Calculated properties

Formula; Space group; System; Theory; Remark; Highest zone-center phonon frequency [cm⁻¹]
V6Pd2CuAu; Amm2; -; r²SCAN; without LO-TO splitting; 320
SrMgCu2Zn2; P-3m1; -; LDA; without LO-TO splitting; 290
Pb4GeS4Se; R3m; on the lattice of Pb4SnS4Se; HSE06; without LO-TO splitting; 234
L21 SnCuRh2; -; -; HSE06; without LO-TO splitting; 212